Simulation summary

Crystal, Symmetry, System, Theory, Result
Li6SrHf2Zr2N8, R-3m, -, r2SCAN, volume 10.9 Å3/atom
Zn3Al4O9, C2/m, -, HSE06, volume 8.8 Å3/atom
SiAsS, P-1, -, rev-vdW-DF2, density ρ 3.24 g/cc; decomposition energy ΔEd (compound minus competing phases) 58 meV atom⁻¹
BaPdS2, Cmcm, -, HSE06, computed energy gap 1.32 eV
Ba3IrO6, P2_1/c, -, r2SCAN+rVV10, "maximum local moment m_max 1.20 Bohr magnetons; saturation magnetisation μ_0M_s 0.00 T; lowest energy among non-FM spin configurations, referenced to FM -18 meV per magnetic atom"
Y4NiAu3Pb4, P-43m, -, r2SCAN, density ρ 10.04 g/cc; decomposition energy ΔEd (compound minus competing phases) -10 meV atom⁻¹; cohesive energy 4.31 eV/atom; electronic DOS g(EF) 0.28 per eV per atom
Zr5Co4, I-43m, -, r2SCAN, magnetic moment 0.47 Bohr magnetons per atom
BaAl4, Imma, -, r2SCAN, volume 23.8 Å3/atom
PbCdAl2Hf9N6, P3m1, -, PBEsol, volume 14.9 Å3/atom
Zn2TiO4 (zinc orthotitanate), I-42d, H_{i}, "derived from the study of a defect (r2SCAN, against HSE06's band edges), and from the study of self-trapping (r2SCAN, with the carrier's self-interaction removed)", energy to replace an electron hole with H⁺ -1.82 eV
LiCdZnGaO4, Pc, -, r2SCAN, density ρ 5.41 g/cc; decomposition energy ΔEd (compound minus competing phases) 22 meV atom⁻¹; cohesive energy 4.10 eV/atom
YPd4Cu6Au2, Immm, -, r2SCAN, magnetic moment 0.00 Bohr magnetons per atom
Na3Ba4AgTe4F4, P-42m, -, r2SCAN+rVV10, density ρ 5.18 g/cc; decomposition energy ΔEd (compound minus competing phases) 14 meV atom⁻¹; cohesive energy 4.26 eV/atom
Li3Ba3Sm2ScO9, C222_1, -, r2SCAN+rVV10, volume 14.4 Å3/atom
BaLa3Ga4, P2_1/m, -, r2SCAN+rVV10, magnetic moment 0.00 Bohr magnetons per atom
Ru4GaAl4Ge(001), Pmma, sites: 2, "RPA, on RPBE's structures", RPA adsorption energy of H -0.47 eV; CO adsorption energy E_ads calculated within the random-phase approximation (RPA) -0.12 eV; adsorption energy difference (H minus CO) in the random phase approximation -0.34 eV
UZr2C3, Fddd, -, r2SCAN, density ρ 9.14 g/cc; decomposition energy ΔEd (compound minus competing phases) 4 meV atom⁻¹; cohesive energy 7.38 eV/atom; electronic DOS g(EF) 0.54 per eV per atom
CsCo2Al9, P6/mmm, -, r2SCAN, computed energy gap 0.00 eV
Mg2Zr6N9, C2, -, r2SCAN, magnetic moment 0.00 Bohr magnetons per atom
TlSc5S6, P-3m1, (0001) surface, r2SCAN, γ_surf 0.20 J m⁻²
Li3Ga3As4O12, P2_12_12, -, r2SCAN, density ρ 3.76 g/cc; decomposition energy ΔEd (compound minus competing phases) 43 meV atom⁻¹; cohesive energy 4.45 eV/atom
Sr2YTaO6, P21/c, -, r2SCAN, modulus of rigidity 80 GPa; elastic modulus 203 GPa
V4Mn3Fe, Im-3m, -, r2SCAN, density ρ 6.63 g/cc; decomposition energy ΔEd (compound minus competing phases) 4 meV atom⁻¹; cohesive energy 4.32 eV/atom; electronic DOS g(EF) 0.56 per eV per atom
Rb2PrTe2Br, P-3m1, -, r2SCAN+rVV10, electron density-of-states effective mass 2.24 mₑ; DOS effective mass md* for holes 1.93 mₑ; closest approach in energy of the next band to the lowest conduction band in the vicinity of the CBM 1.71 eV; smallest principal value of the conduction-band effective mass tensor 0.48 mₑ; electron effective mass in the heaviest direction 5.47 mₑ; abs(Ec↑ − Ec↓) 0.00 eV